{"compound": "wolfram", "space_group": "Im-3m, #229", "system": "ordered alloy formed by replacing 1 out of every 16 W atoms with Hf, neutral W15Hf supercell, space group Pm-3m, uniaxial tension along [100], transverse stresses relaxed", "method": "r2SCAN", "ΔV/V0 at 1% tensile strain [%]": 0.5, "ΔV/V0 at 2.5% tensile strain [%]": 1.2, "ΔV/V0 at 5% tensile strain [%]": 2.3, "ΔV/V0 at 7.5% tensile strain [%]": 3.3, "ΔV/V0 at 10% tensile strain [%]": 4.1, "ΔV/V0 at 12.5% tensile strain [%]": 4.9}